Simulation summary

LDA gives cubic K₂O [Fm3̄m] a VRH shear modulus G of 16.39 GPa, an E_VRH of 43.03 GPa, a C11 of 75.22 GPa, a C12 of 19.72 GPa and a C44 of 11.36 GPa. r2SCAN gives tetragonal HfZrO₄ [I4̄m2] a VRH shear modulus G of 45.58 GPa, an E_VRH of 126.7 GPa, a C11 of 354.2 GPa, a C12 of 107.7 GPa and a C13 of 145.1 GPa. SevenNet-0 (machine-learned potential) gives orthorhombic MgCoAu [Amm2] a VRH shear modulus G of 24.51 GPa and an E_VRH of 67.50 GPa. MACE-MPA-0 (machine-learned potential) gives hexagonal NbCo₆Ge₃Si₃ [P6mm] a VRH shear modulus G of 84.22 GPa, an E_VRH of 219.8 GPa, a C11 of 293.8 GPa, a C12 of 129.7 GPa, a C13 of 110.3 GPa and a C33 of 414.6 GPa.